First-principles data

Calculations on Feᵢ in ordered Ga₀.₈₇₅Al₀.₁₂₅As (F4̄3m, cubic) (ordered structure, atoms exchanged with the bulk elements) with rev-vdW-DF2 with HSE06 band edges (remark: a lower state may be missing; not checked against measurements) yield an E_form (EF at midgap) of 2.47 eV and a favoured charge state with the Fermi energy at the middle of the band gap of 1 e. With rev-vdW-DF2 with HSE06 band edges, we obtain for interstitial P in MgZn7Se8 (F-43m) (an ordered alloy, with the pure elements as reservoirs) (remark: a lower state may be missing; not checked against measurements) an E_form (EF at midgap) of 3.07 eV and a favoured charge state with the Fermi energy at the middle of the band gap of 1 e. Calculations on Mnᵢ in 2H-MoTe₂ (using elemental reference phases for the atomic chemical potentials) with HSE (remark: a lower state may be missing; a hybrid suits this metal reservoir poorly; not checked against measurements) yield an E_form (EF at midgap) of 0.78 eV, a favoured charge state with the Fermi energy at the middle of the band gap of 0.00 e, an E_f(q = +1, EF = E_VBM) of 0.34 eV, an E_f(q = 0, EF = E_VBM) of 0.78 eV and an E_f(q = -1, EF = E_VBM) of 1.82 eV. Calculations on vanadium (V, which isn't a vacancy) on In's site in InAl7N8 (Cm) (an ordered alloy, with the pure elements as reservoirs) with r2SCAN with HSE06 band edges (remark: not checked against measurements) yield an E_form (EF at midgap) of -2.05 eV and a favoured charge state with the Fermi energy at the middle of the band gap of 1 e. With rev-vdW-DF2 with HSE06 band edges, we obtain for Li(Al) in YAG (Y₃Al₅O₁₂) (substitutional on Wyckoff site 24d with 4 oxygen atoms around it at a mean 1.77 Å, each species in equilibrium with its pure element) (remark: not checked against measurements) an E_form (EF at midgap) of 4.43 eV and a favoured charge state with the Fermi energy at the middle of the band gap of -2 e. With rev-vdW-DF2 with HSE06 band edges, we obtain for interstitial H in MgZn3Se4 (P-43m) (an ordered alloy, with the pure elements as reservoirs) (remark: a lower state may be missing; not checked against measurements) an E_form (EF at midgap) of 1.18 eV and a favoured charge state with the Fermi energy at the middle of the band gap of 1 e. With HSE, we obtain for Agᵢ in wurtzite CdS (using elemental reference phases for the atomic chemical potentials) (remark: a lower state may be missing; not checked against measurements) an E_form (EF at midgap) of 0.82 eV, a favoured charge state with the Fermi energy at the middle of the band gap of 1 e and an E_f(q = +1, EF = E_VBM) of -0.29 eV. With HSE, we obtain for Asᵢ in orthorhombic Sb₂Se₃ (Pnma, orthorhombic) (using elemental reference phases for the atomic chemical potentials) (remark: a lower state may be missing; not checked against measurements) an E_form (EF at midgap) of 1.38 eV, a favoured charge state with the Fermi energy at the middle of the band gap of 3 e, an E_f(q = +3, EF = E_VBM) of -0.78 eV, an E_f(q = +1, EF = E_VBM) of 0.67 eV, an E_f(q = -1, EF = E_VBM) of 2.45 eV and an E_f(q = -3, EF = E_VBM) of 5.09 eV. Calculations on Ga(Al) in ordered In₀.₅Al₀.₅P (P4̄m2, tetragonal) (using elemental reference phases for the atomic chemical potentials) with HSE (remark: not checked against measurements) yield an E_form (EF at midgap) of 0.48 eV, a favoured charge state with the Fermi energy at the middle of the band gap of 0.00 e and an E_f(q = 0, EF = E_VBM) of 0.48 eV. With r2SCAN+rVV10 with HSE06 band edges, we obtain for Liᵢ in ordered Mg₀.₇₅Cd₀.₂₅Te (P4̄3m, cubic) (ordered structure, atoms exchanged with the bulk elements) (remark: a lower state may be missing; not checked against measurements) an E_form (EF at midgap) of -1.05 eV and a favoured charge state with the Fermi energy at the middle of the band gap of 1 e. With rev-vdW-DF2 with HSE06 band edges, we obtain for Sb(Al) in MgAl₂O₄ spinel (Fd3̄m, cubic) (using elemental reference phases for the atomic chemical potentials) (remark: an unsure finite-size correction; not checked against measurements) an E_form (EF at midgap) of 7.28 eV and a favoured charge state with the Fermi energy at the middle of the band gap of 2 e. With HSE, we obtain for interstitial Pd in luzonite Ga3AlAs4 (P-43m) (an ordered alloy, with the pure elements as reservoirs) (remark: a lower state may be missing; a hybrid suits this metal reservoir poorly; not checked against measurements) an E_form (EF at midgap) of 0.79 eV, a favoured charge state with the Fermi energy at the middle of the band gap of 0.00 e, an E_f(q = +1, EF = E_VBM) of 0.71 eV and an E_f(q = 0, EF = E_VBM) of 0.79 eV.